DFT results

With r2SCAN+rVV10, we obtain for F-43m ZnS(111)B on P63/m Si3N4(0001), fit 2 an interfacial work of separation of 1.87 J m⁻², a shortest distance across the interface of 1.96 Å and an interface dipole of 0.0782 eV. With r²SCAN, we obtain for Ba6Y2Ti4O17 (P6_3/mmc, no. 194) an in-plane strain for the best match to the Si(111) substrate without symmetry breaking of 12.4 %, a smallest commensurate supercell area on Si(111) with at most 2% strain of 90 Å², a lattice mismatch strain with Si(111) for the best simple match that retains symmetry of 12.4 % and an epitaxial strain on Si(111) (best simple match) of 12.4 %. With r²SCAN, we obtain for the La–BAs (001) interface a specific interfacial energy of -2.41 J m⁻². With r2SCAN+rVV10, we obtain for Sc5Co2Bi (P4/mmm) an incompressibility of 76 GPa. Calculations on the Sc (0001)/antimonene monolayer contact with r2SCAN+rVV10 (remark: the sheet didn't stay whole) yield an ideal work of separation (unrelaxed) of 3.23 J m⁻², an interface distance d of 2.26 Å, a contact work function of 3.50 eV and an E_vac(with sheet) − E_vac(without sheet) of 0.792 eV. Calculations on NaF (100) on KZnF3 (100) with r2SCAN+rVV10 yield an interfacial work of separation of 0.545 J m⁻², a shortest distance across the interface of 2.14 Å and an interface dipole of -1.07 eV. Calculations on Ti6SnC3 (P6_3/mmc, no. 194) with r²SCAN yield a magnetic moment per atom of 0.00 μB per atom. Calculations on LaS (100) on ThP (100) with r2SCAN+rVV10 yield an interfacial work of separation of 2.03 J m⁻², a shortest distance across the interface of 2.92 Å and a work function of the film minus that of the substrate of -0.850 eV. With r2SCAN+rVV10, we obtain for Cu (111) on trigonal La2O3 (0001) (remark: this method failed a lab check: work of separation) an interfacial work of separation of 0.945 J m⁻². Calculations on AlN (11-20) covered by TaRu (101) with r2SCAN+rVV10 with HSE06 band edges (remark: this method failed a lab check: a barrier's change between two metals on one substrate) yield an electron Schottky barrier of 2.78 eV and a hole Schottky barrier of 2.87 eV. With r2SCAN+rVV10 with HSE06 band edges, we obtain for Co(0001) on CaO(001) (rock salt structure) an electron Schottky barrier of 2.60 eV. Calculations on the Pd (111)/HfO2 (210) (polar orthorhombic hafnia structure) interface with r2SCAN+rVV10 (remark: this method failed a lab check: a work of adhesion's change between two substrates) yield an interfacial work of separation of 1.49 J m⁻², a W_adh (upper limit 2 × metal surface energy) of 1.49 J m⁻² and a contact angle of 102 degrees. Calculations on In0.5Al0.0625Ga0.4375As/Al0.75Ga0.25As0.4375Sb0.5625 on InP(001) with HSE06 + spin-orbit coupling yield a CBO (second layer − the first layer) of 0.930 eV, a VBO (first layer − the second layer) of -0.187 eV, a calculated band gap E_g of the first layer of 0.742 eV and a calculated band gap E_g of the second layer of 1.49 eV. Calculations on the W (110)/LiNbO3 (11−20) (lithium niobate structure) interface with r2SCAN+rVV10 yield an interface spacing of 1.40 Å. With r2SCAN+rVV10 with HSE06 band edges, we obtain for SrNiF6 (11-20) covered by Al (110) (remark: this method failed a lab check: a barrier's change between two metals on one substrate) an electron Schottky barrier of 0.491 eV and a hole Schottky barrier of 3.34 eV. With a dielectric-dependent hybrid + spin-orbit coupling, we obtain for β-(In0.125Ga0.875)2O3/β-Al1.25In0.25Ga0.5O3 grown on β-Al0.25In0.25Ga1.5O3(010) (remark: this method failed a lab check: barrier for holes) a VBO (first layer − the second layer) of 0.0936 eV. Calculations on Fm-3m SrTe(100) on Pnma SrCaSi(100) with r2SCAN+rVV10 with HSE06 band edges yield a VBO (film − the substrate) of -1.65 eV and a CBO (film − the substrate) of -0.289 eV. With r2SCAN+rVV10, we obtain for Li (100) on TiAlN2 (001) [rock salt (100)] an interfacial work of separation of 1.58 J m⁻², a shortest distance across the interface of 2.01 Å and a work function of the film minus that of the substrate of 1.36 eV. Calculations on AgInO2 (01-12) on ScAl3C3 (10-14) with r2SCAN+rVV10 yield an interfacial work of separation of 2.96 J m⁻², a shortest distance across the interface of 1.79 Å and an interface dipole of -0.796 eV. Calculations on Ti2Co (I4/mcm, no. 140) with PBEsol yield a mass per unit volume of 5.97 g/cm3, a decomposition energy ΔE_d (compound minus competing phases) of 24 meV/atom and an electronic density of states at the Fermi level N(E_F) of 1.38 per eV per atom. Calculations on PrIr4Ga (Pmma, no. 51) (partner: Cu(111)) with r2SCAN+rVV10 yield a DFT (r2SCAN+rVV10) work of adhesion to the copper (111) surface of 3.97 J m⁻² and an adhesion-to-cohesion ratio for contact with copper (111) at the r²SCAN-rVV10 level of 1.07. Calculations on MgF2 (100) on CsHgF3 (100) with r2SCAN+rVV10 yield an interfacial work of separation of 0.689 J m⁻², a shortest distance across the interface of 2.03 Å and an interface dipole of 1.98 eV. Calculations on WC (10-10) on Ni3P (110) with r2SCAN+rVV10 yield an interfacial work of separation of 3.39 J m⁻², a shortest distance across the interface of 1.89 Å and a work function of the film minus that of the substrate of 0.717 eV. Calculations on KNaTiMn2As2O2 (I4mm, no. 107) with r²SCAN yield a formation enthalpy of -1.51 eV atom⁻¹.